Calculated properties

5-layer stack of BN in Ab Bc Ab Bc Cb stacking, sites lettered from the bottom, anions in capitals; rev-vdW-DF2 with spin-orbit coupling (remark: not checked against measurements); conduction band minimum at M relative to the top vacuum level -1.725 eV; share of the CBM partial charge density in layer 1 from the bottom 0.00 %; share of the CBM partial charge density in layer 2 from the bottom 7 %; share of the CBM partial charge density in layer 3 from the bottom 20 %; share of the CBM partial charge density in layer 4 from the bottom 45 %; share of the CBM partial charge density in layer 5 from the bottom 28 %
a 5-layer stack of WS2 in AbA CaC AbA CaC AcA stacking, sites lettered from the bottom, anions in capitals; rev-vdW-DF2 with spin-orbit coupling (remark: not checked against measurements); CB edge position (0.53 of the way from the zone centre to K) vs. top vacuum level -4.365 eV; share of the CBM partial charge density in layer 1 from the bottom 9 %; share of the CBM partial charge density in layer 2 from the bottom 29 %; share of the CBM partial charge density in layer 3 from the bottom 26 %; share of the CBM partial charge density in layer 4 from the bottom 30 %; share of the CBM partial charge density in layer 5 from the bottom 6 %
5-layer stack of MoS2 in AbA CaC AbA BaB AcA stacking, sites lettered from the bottom, anions in capitals; HSE06 on r2SCAN+rVV10 geometries (remark: not checked against measurements); conduction band edge at K with respect to the vacuum level above the slab -4.321 eV; share of the CBM partial charge density in layer 1 from the bottom 0.00 %; share of the CBM partial charge density in layer 2 from the bottom 100 %; share of the CBM partial charge density in layer 3 from the bottom 0.00 %; share of the CBM partial charge density in layer 4 from the bottom 0.00 %; share of the CBM partial charge density in layer 5 from the bottom 0.00 %
5-monolayer-thick MoSe2 film stacked AbA/BcB/AbA/BcB/AbA, sites lettered from the bottom, anions in capitals; r2SCAN+rVV10 (remark: not checked against measurements); CB edge position (0.56 of the way from the zone centre to K) vs. top vacuum level -4.103 eV; share of the CBM partial charge density in layer 1 from the bottom 9 %; share of the CBM partial charge density in layer 2 from the bottom 22 %; share of the CBM partial charge density in layer 3 from the bottom 38 %; share of the CBM partial charge density in layer 4 from the bottom 22 %; share of the CBM partial charge density in layer 5 from the bottom 9 %
a 5-layer stack of WSe2 in AbA CaC AbA BaB AbA stacking, sites lettered from the bottom, anions in capitals; rev-vdW-DF2 with spin-orbit coupling (remark: not checked against measurements); CB edge position (0.56 of the way from the zone centre to K) vs. top vacuum level -4.129 eV; share of the CBM partial charge density in layer 1 from the bottom 14 %; share of the CBM partial charge density in layer 2 from the bottom 42 %; share of the CBM partial charge density in layer 3 from the bottom 31 %; share of the CBM partial charge density in layer 4 from the bottom 9 %; share of the CBM partial charge density in layer 5 from the bottom 4 %